Calculated properties

Task: estimate the r2SCAN+SOC result for a neutral indium-on-palladium antisite in Zr₂PtPdCu₂In₂ (P4̄m2, no. 115) (calculated in a cell of 32 atoms).
Answer: density of states within about 0.4 eV of the Fermi level 0.293 states/eV per atom

Q: What does rVV10 give for the (111) Pd₃Ag surface (Pm3̄m, no. 221) (11.3 Å slab) (remark: doubtful)?
A: The density of states within about 0.2 eV of the Fermi level is 1.200 states/eV per atom.

Q: What does PBEsol give for the neutral tungsten vacancy in Nb₅W₂ (I4/mmm, no. 139) (tungsten-rich, 35 atoms/cell)?
A: The formation energy is 3.86 eV.

Task: estimate the r2SCAN result for barium substituting for strontium (20-fold site) in Sr₃Pd₇In₂ (R3̄m, no. 166) (1 in every 12 substituted).
Answer: substitution energy 0.18 eV

Task: estimate the MS1 result for the (110) Ir₈Pd surface (I4/mmm, no. 139) (11.5 Å slab) (remark: doubtful: it includes the strain energy of another functional's geometry).
Answer: surface energy 3.46 J/m2

Task: estimate the r2SCAN result for the (100) Ruddlesden-Popper Ba₂ZrO₄ surface (8.3 Å slab).
Answer: surface energy 0.93 J/m2

Q: What does r2SCAN+D4 give for the neutral barium vacancy (14-fold site) in Ba₄SrGaAl₅ (P6̄m2, no. 187) (33-atom simulation cell, with respect to the elemental phases)?
A: The formation energy is 1.66 eV.

Q: What does optB88-vdW give for palladium substituting for tantalum in A15 Ta₃Au (1 in every 24 substituted)?
A: The density of states within about 0.4 eV of the Fermi level is 0.986 states/eV per atom.

Task: estimate the r2SCAN+rVV10 result for lithium substituting for aluminum in 211 MAX phase Nb₂AlC (1 in every 8 substituted).
Answer: density of states within about 0.4 eV of the Fermi level 0.382 states/eV per atom

Task: estimate the PBEsol result for tungsten substituting for titanium in Sn₂TiO₄ (P4₂/mbc, no. 135) (1 in every 4 substituted).
Answer: calculated gap between filled and empty levels 0.000 eV

Task: estimate the HSE06 result for the (100) ScNbPt₂Sn₂ surface (Pmn2₁, no. 31) (4.4 Å slab).
Answer: calculated smallest direct gap 0.478 eV

Task: estimate the HSE06 result for the (100) ordered In₀.₆Ga₀.₄Te surface (I4/mmm, no. 139) (8.6 Å slab).
Answer: calculated band gap 0.00 eV

Q: What does TASK give for Gd substituting for Y (site 2 of 2) in YInO3 (P63cm) (1 in 6)?
A: The net spin moment of the cell is 7 μB and the largest spin moment on one atom is 6.745 μB.

Task: estimate the PBEsol result for the (010) MgHg₂S₃ surface (Imm2, no. 44) (12.3 Å slab).
Answer: electron affinity 4.95 eV

Task: estimate the PBEsol result for the (101̄0) Y₃PtAl₃Si₂ surface (P6̄2m, no. 189) (17.8 Å slab).
Answer: work function 2.97 eV

Task: estimate the vdW-DF result for double perovskite La₂ZnPtO₆.
Answer: hole mass (harmonic mean over directions) 1.936 m_e